According to LAK on r²SCAN geometries, an O atom (bonded to 4 Zn; 2.82 Å from the defect) at interstitial H (charge -1; as a hydroxyl; nearest metals Zn at 2.4 Å, Ga at 2.4 Å, Ga at 2.6 Å, Ga at 2.8 Å and Zn at 3.1 Å) in amorphous indium gallium zinc oxide with an atomic ratio of In:Ga:Zn = 1:3:6 (remark: such values missed their lab check; a learned potential made the glass; metals trap two of the electrons, and in HSE06 such forms are almost never as stable as charge +1) has a ¹⁷O quadrupole coupling C_Q (eQV_zz/h) of -1.86 MHz.

At the r²SCAN+rVV10 level, Hf₀.₅Zr₀.₅O₂ (polar orthorhombic Pca2₁) doped with Lu on 6.25% of the cation sublattice and charge-balanced by vacancies on 1.56% of O sites ((001) film, +2% biaxial strain, Hf₁₅Zr₁₅Lu₂O₆₃ SQS cell, homogeneous polarization switching via the tetragonal phase) (remark: not checked against measurements; the tetragonal structure is no minimum here, so the path may pass by others) shows an energy of the switched state relative to the initial state, with the dopant sites unchanged of 9.8 meV per formula unit and a spontaneous polarisation along c, taken as half the switched charge of 42.6 μC cm⁻².

At the HSE06 level, Rh on Al's site in CuAu-ordered GaAlAs2 (P-4m2) (an ordered alloy) shows a d_min(Rh–As), q = -1 of 2.43 Å, a rhodium displacement from the lattice site in the -1 charge state of 0.02 Å, a d_min(Rh–As), q = -2 of 2.41 Å and a rhodium displacement from the lattice site in the -2 charge state of 0.18 Å.

According to optB88-vdW//rev-vdW-DF2, surface-bound NO on aluminum-terminated Ni₂Al₃(101̄1) (remark: the same calculation in rev-vdW-DF2 missed its lab check on binding energies) has an adsorption Gibbs free energy ΔG_ads(T, p) at T = 200 °C and p = 10 Pa, harmonic approximation of -3.04 eV, an adsorption Gibbs free energy ΔG_ads(T, p) at T = 300 °C and p = 10 Pa, harmonic approximation of -2.77 eV and an adsorption Gibbs free energy ΔG_ads(T, p) at T = 400 °C and p = 10 Pa, harmonic approximation of -2.51 eV.

At the PBEsol at r²SCAN's lattice level, Si on In's site next to interstitial O in bixbyite In2O3 (Ia-3) (charge +2, C1 symmetry) shows a bond length r(O–O) in the defect center of 1.376 Å and an interatomic distance d_Si–O from the defect Si, averaged over 3 adjacent O atoms of 1.775 Å.

According to TASK on r²SCAN geometries, P-4m2 InAlP₂ with 3.4×10²⁰ Mg atoms/cm³ occupying 3.12% of the Al positions (ordered alloy, periodically repeated neutral dopants, lattice constants fixed at the undoped r2SCAN values, no SOC) (remark: not checked against measurements) has a Fermi energy below the valence band edge for jellium doping of the pure host to the same hole density of 0.155 eV.

At the r²SCAN level, one argon atom introduced into the amorphous WSi₂ structure (in one cell, at the highest saddle of the easiest endless path, with nearby atoms W 2.59, Si 2.61, Si 2.62, Si 2.65, Si 2.70, W 3.21, W 3.32 Å away, without zero-point energy) (remark: not checked against measurements; for H in metallic glasses such barriers are mostly above the measured ones; a learned potential made the glass) shows an activation energy of permeability per atom relative to Ar gas of 8.52 eV.

According to HSE06 on r²SCAN geometries, an In atom (neighbours O at 2.06, 2.15 and 2.21 Å; nearest metal In at 3.29 Å; 2.86 Å from the defect) with the most spin in its sphere at an O vacancy holding one H (charge 0; as H on metal; the missing O was bonded to 2 In and 1 Ga; nearest metals Ga at 1.9 Å, In at 2.3 Å, In at 2.4 Å, In at 2.9 Å and Ga at 3.2 Å) in amorphous InGaZnO4 of low density (5.24 g/cm³) (remark: a learned potential made the glass; this form is never the stable one in HSE06) has a spin-up minus spin-down s-electron count in the atomic PAW sphere of 0.241 electrons, an on-site p spin magnetisation within the PAW radius of 0.046 electrons and a d-orbital spin population in the atom's PAW sphere of 0.008 electrons.

At the HSE06 level, F at an O vacancy near the interface of HfO₂/SiO₂ on Si(001) (structural model 2) (0.0 Å into the silicon from its upper (001) interface with SiO₂ (interface 1)) (remark: one site in one model) shows a net spin magnetic moment in charge state +1 of 0.00 μB, a nearest-neighbor distance of the F atom, to Si, charge state +1 of 1.792 Å and a net atomic charge on the F atom from IAO population analysis, charge state +1 of -0.46 e.

According to r²SCAN+rVV10, the band of the O-H stretch of hydrogen-bonded OH bonded to Hf and Si (one mode per cell) at the reacting site before the step O-HfCl3* + H2O2 → O-HfCl2(OOH)* + HCl (earlier: HfCl4 binds at O-H and loses Cl as HCl) on SiO₂(101) (α-cristobalite, 4.9 single silanols/nm²) (lateral cell size 1.6 nm²) (remark: such values missed their lab check in r2SCAN+rVV10) has a vibrational frequency in the harmonic approximation of 3537 cm^-1 and an ω_harm (D in place of H) of 2576 cm^-1.

At the RPBE level, V_Ir in Al₃Ir (P6₃/mmc, hexagonal) (remark: the same calculation in r2SCAN missed its lab check on diffusion in compounds; a lower path may exist; may depend on the cell's size; may not be converged with the cell's size; the crystal distorts easily, so it may depend on the cell) shows a migration barrier in the basal plane of 2.52 eV, an E_TS for migration within the ab plane, with the unreconstructed defect as the energy zero of 2.46 eV, a migration barrier along c of 2.65 eV, a migration barrier along the c axis relative to the lowest metastable state on the path of 2.65 eV and a saddle-point energy relative to the unreconstructed defect, along c of 2.59 eV.

According to r²SCAN, a substitutional fluorine impurity (F_O) in an amorphous oxide of In and Zn in the atomic ratio 1:3 (remark: a learned potential made the glass; not checked against measurements; the sites that gave a value needn't be typical; some of the neutral vacancies are shallow in r2SCAN, and may ionise in a larger cell) has a standard deviation over sites of the Fermi level, counted upwards from the conduction band minimum, at which the ion takes two electrons and parts into a neutral O vacancy and a distant ion (charge +1) of 0.17 eV.